{"formula": "CsTiON", "sg": "Pbca", "xc": "DFT (r2SCAN)", "formation energy [eV atom⁻¹]": -1.99}
{"formula": "silver chloride", "sg": "P6₃/mmc", "xc": "rev-vdW-DF2", "formation energy [eV atom⁻¹]": -0.49, "lab value": "AgCl (Fm-3m): formation enthalpy = -30.36 kcal/mol (298.15 K)"}
{"formula": "Mn4Co4Rh4SnSb3", "sg": "P4mm", "xc": "DFT (r2SCAN)", "formation energy [eV atom⁻¹]": -0.35}
{"formula": "Mg₂Pt₁₃Ag₅", "sg": "C2/m", "xc": "DFT (r2SCAN)", "formation energy [eV atom⁻¹]": -0.25}
{"formula": "Y₂NiIr", "sg": "Fm3̄m", "xc": "DFT (r2SCAN)", "formation energy [eV atom⁻¹]": -0.63}
{"formula": "PaCuSi", "sg": "P6₃/mmc", "xc": "DFT (r2SCAN)", "formation energy [eV atom⁻¹]": -0.47}
{"formula": "Co7AlO12", "sg": "R-3", "xc": "DFT (r2SCAN)", "formation energy [eV atom⁻¹]": -1.56}
{"formula": "Ca₂AlO₃Cl", "sg": "P4/nmm", "xc": "r²SCAN+rVV10", "formation energy [eV atom⁻¹]": -3.25}